Calculated properties

We ran DFT-r2SCAN on Cs2ZnGeCl6 (Fm-3m) (remark: doubtful: the cell's symmetry or starting geometry may have kept it from a lower structure) and found that its density ρ is 3.754 g/cm^3, its average distance from each atom to its closest neighbor is 2.735 Å, its a is 10.29 Å and its average nearest-neighbor distance at the 6-coordinate Cs site is 3.640 Å.

We ran DFT-r2SCAN on Zn2Hg2SSeTe2 (Cmm2) and found that its density ρ is 6.680 g/cm^3, its average distance from each atom to its closest neighbor is 2.525 Å, its a is 8.497 Å, its unit-cell parameter b is 8.623 Å, its c-axis length is 6.094 Å and its average nearest-neighbor distance at the 4-coordinate Zn site is 2.544 Å.

When GaVO4 (Cmcm) is calculated with DFT-r2SCAN, the density ρ is 4.434 g/cm^3, the average distance from each atom to its closest neighbor is 1.752 Å, the a is 5.586 Å, the unit-cell parameter b is 8.202 Å, the c-axis length is 6.036 Å and the average nearest-neighbor distance at the 6-coordinate Ga site is 1.989 Å.

We ran DFT-r2SCAN on Mg3Pd6AgAu2 (C2/m) and found that its density ρ is 10.61 g/cm^3, its average distance from each atom to its closest neighbor is 2.773 Å, its a is 9.493 Å, its unit-cell parameter b is 5.807 Å, its c-axis length is 6.916 Å and its conventional unit-cell parameter β is 94.92 °.

We ran DFT-PBEsol on CuCo5 (P-62m) and found that its density ρ is 9.429 g/cm^3, its average distance from each atom to its closest neighbor is 2.454 Å, its a is 4.265 Å, its c-axis length is 4.005 Å and its average nearest-neighbor distance at the 12-coordinate Cu site is 2.462 Å.

We ran DFT-r2SCAN on Ga2Al3PN4 (R3m) and found that its density ρ is 4.100 g/cm^3, its average distance from each atom to its closest neighbor is 1.954 Å, its a is 3.250 Å, its c-axis length is 40.84 Å and its average nearest-neighbor distance at the 4-coordinate N site is 1.958 Å.

When KAgTe (P63/mmc) is calculated with DFT-HSE06, the density ρ is 4.662 g/cm^3, the average distance from each atom to its closest neighbor is 3.081 Å, the a is 4.802 Å, the c-axis length is 9.795 Å and the average nearest-neighbor distance at the 12-coordinate K site is 3.699 Å.

We ran DFT-r2SCAN on Ti2Ge (P-62m) and found that its density ρ is 5.736 g/cm^3, its average distance from each atom to its closest neighbor is 2.611 Å, its a is 6.929 Å, its c-axis length is 3.517 Å and its mean radius of the first coordination shell around the titanium site is 2.925 Å.

We ran DFT-r2SCAN on LaGeS (P4/nmm) and found that its density ρ is 5.538 g/cm^3, its average distance from each atom to its closest neighbor is 2.863 Å, its a is 3.963 Å, its c-axis length is 9.302 Å and its average nearest-neighbor distance at the 9-coordinate La site is 3.139 Å.

We ran DFT-r2SCAN on LaRh2B2N (I4/mmm) and found that its density ρ is 8.364 g/cm^3, its average distance from each atom to its closest neighbor is 1.922 Å, its a is 3.904 Å, its c-axis length is 9.910 Å and its average nearest-neighbor distance at the 4-coordinate Rh site is 2.203 Å.

When Al5P2AsSb2 (R3m) is calculated with DFT-r2SCAN, the density ρ is 3.510 g/cm^3, the average distance from each atom to its closest neighbor is 2.467 Å, the a is 4.095 Å and the average nearest-neighbor distance at the 4-coordinate Al site is 2.514 Å.

We ran DFT-r2SCAN on TaNi2 (Cmmm) and found that its density ρ is 12.87 g/cm^3, its average distance from each atom to its closest neighbor is 2.576 Å, its a is 3.657 Å, its unit-cell parameter b is 11.43 Å, its c-axis length is 3.685 Å and its average nearest-neighbor distance at the 12-coordinate Ni site is 2.622 Å.

We ran DFT-PBEsol on BaGaN (P4/nmm) and found that its density ρ is 5.830 g/cm^3, its average distance from each atom to its closest neighbor is 2.166 Å, its a is 3.944 Å, its c-axis length is 8.096 Å and its average nearest-neighbor distance at the 5-coordinate Ba site is 2.822 Å.

When SrMgO2 (P3121) is calculated with DFT-r2SCAN, the density ρ is 3.906 g/cm^3, the average distance from each atom to its closest neighbor is 2.070 Å, the a is 5.693 Å, the c-axis length is 6.540 Å and the average nearest-neighbor distance at the 4-coordinate Sr site is 2.505 Å.

We ran DFT-HSE06 on In3GaAs3P (Pmm2) and found that its density ρ is 5.292 g/cm^3, its average distance from each atom to its closest neighbor is 2.525 Å, its a is 4.192 Å, its unit-cell parameter b is 8.433 Å, its c-axis length is 5.947 Å and its mean interatomic distance between phosphorus and its 4 nearest neighbouring atoms is 2.509 Å.

We ran DFT-r2SCAN on ScRhFeCd (F-43m) and found that its density ρ is 8.000 g/cm^3, its average distance from each atom to its closest neighbor is 2.772 Å, its a is 6.403 Å and its average nearest-neighbor distance at the 8-coordinate Fe site is 2.772 Å.

When HfTiO4 (I41md) is calculated with DFT-r2SCAN, the density ρ is 7.000 g/cm^3, the average distance from each atom to its closest neighbor is 1.970 Å, the a is 6.678 Å, the c-axis length is 6.177 Å and the average nearest-neighbor distance at the 6-coordinate Hf site is 2.073 Å. In the lab, HfTiO4 (Pbcn) shows a density of 7.21 g/cm³.

We ran DFT-r2SCAN on Si6C4SnGe (Cm) and found that its density ρ is 3.797 g/cm^3, its average distance from each atom to its closest neighbor is 1.960 Å, its a is 18.67 Å, its unit-cell parameter b is 3.405 Å, its c-axis length is 5.915 Å and its conventional unit-cell parameter β is 108.4 °.

When NbN (niobium(III) nitride) (Pm-3m) is calculated with DFT-r2SCAN, the density ρ is 6.970 g/cm^3, the average distance from each atom to its closest neighbor is 2.122 Å, the a is 4.244 Å and the average nearest-neighbor distance at the 4-coordinate N site is 2.122 Å. In experiments on NbN (B1 (NaCl), Fm-3m), the density is 8.43 g/cm³.

When MoOBr2I2 (C2/m) is calculated with r2SCAN+rVV10, the density ρ is 5.238 g/cm^3, the average distance from each atom to its closest neighbor is 2.354 Å, the a is 13.15 Å, the unit-cell parameter b is 3.747 Å, the c-axis length is 9.144 Å and the conventional unit-cell parameter β is 132.3 °.

We ran DFT-HSE06 on LuZr2NbO8 (I-4) and found that its density ρ is 6.977 g/cm^3, its average distance from each atom to its closest neighbor is 1.991 Å, its a is 5.125 Å, its c-axis length is 10.48 Å and its average nearest-neighbor distance at the 8-coordinate Lu site is 2.306 Å.

When CdHgMg5S7 (R3m) is calculated with DFT-r2SCAN, the density ρ is 3.321 g/cm^3, the average distance from each atom to its closest neighbor is 2.464 Å, the a is 4.055 Å, the c-axis length is 69.41 Å and the average nearest-neighbor distance at the 4-coordinate Mg site is 2.462 Å.

When NaGaS2 (P-3m1) is calculated with DFT-r2SCAN, the density ρ is 3.525 g/cm^3, the average distance from each atom to its closest neighbor is 2.570 Å, the a is 3.593 Å, the c-axis length is 6.608 Å and the average nearest-neighbor distance at the 6-coordinate Ga site is 2.478 Å.

When AlGaSb2 (P-4m2) is calculated with DFT-r2SCAN, the density ρ is 4.843 g/cm^3, the average distance from each atom to its closest neighbor is 2.664 Å, the mean interatomic distance between gallium and its 4 nearest neighbouring atoms is 2.662 Å and the mean interatomic distance between aluminum and its 4 nearest neighbouring atoms is 2.670 Å.

We ran DFT-r2SCAN on CsGeAs (P3m1) and found that its density ρ is 4.955 g/cm^3, its average distance from each atom to its closest neighbor is 2.919 Å, its a is 4.025 Å, its c-axis length is 6.699 Å and its average nearest-neighbor distance at the 6-coordinate Cs site is 3.620 Å.

We ran DFT-r2SCAN on Na3Li3TePo2 (Imm2) and found that its density ρ is 3.979 g/cm^3, its average distance from each atom to its closest neighbor is 3.033 Å, its a is 5.002 Å, its unit-cell parameter b is 14.99 Å, its c-axis length is 7.071 Å and its mean interatomic distance between sodium and its 4 nearest neighbouring atoms is 3.062 Å.

When GeO2 (germanium(IV) oxide) (Ibam) is calculated with DFT-r2SCAN, the density ρ is 3.956 g/cm^3, the average distance from each atom to its closest neighbor is 1.731 Å, the a is 4.889 Å, the unit-cell parameter b is 11.35 Å, the c-axis length is 9.494 Å and the average nearest-neighbor distance at the 4-coordinate Ge site is 1.735 Å. In experiments on GeO2 (phase not stated), the density is 4.228 g/cm³ (298 K).

When Ga2Al4P3N3 (P3m1) is calculated with DFT-r2SCAN, the density ρ is 3.510 g/cm^3, the average distance from each atom to its closest neighbor is 2.060 Å, the a is 3.476 Å, the c-axis length is 17.28 Å and the average nearest-neighbor distance at the 4-coordinate N site is 2.029 Å.

We ran DFT-r2SCAN on Zr4As3PTe2Se2 (P1) and found that its density ρ is 6.635 g/cm^3, its average distance from each atom to its closest neighbor is 2.722 Å, its a is 6.452 Å, its unit-cell parameter b is 6.453 Å, its c-axis length is 7.372 Å and its mean interatomic distance between arsenic and its 6 nearest neighbouring atoms is 2.781 Å.

When anatase-type SnO2 (I41/amd) is calculated with DFT-r2SCAN, the density ρ is 6.102 g/cm^3, the average distance from each atom to its closest neighbor is 2.058 Å, the a is 4.005 Å, the c-axis length is 10.23 Å and the mean interatomic distance between tin and its 6 nearest neighbouring atoms is 2.066 Å. When SnO2 (cassiterite, P42/mnm) is measured, the density is 6.99 g/cm³ (gem-quality mineral).

We ran DFT-r2SCAN on Ag2CdSnSeSTe2 (Cm) and found that its density ρ is 5.645 g/cm^3, its average distance from each atom to its closest neighbor is 2.589 Å, its a is 8.575 Å, its unit-cell parameter b is 8.908 Å, its c-axis length is 7.575 Å and its conventional unit-cell parameter β is 124.2 °.

When BaHfRuAs2 (I-4m2) is calculated with DFT-r2SCAN, the density ρ is 8.104 g/cm^3, the average distance from each atom to its closest neighbor is 2.785 Å, the a is 4.030 Å, the c-axis length is 14.30 Å and the average nearest-neighbor distance at the 8-coordinate Hf site is 2.738 Å.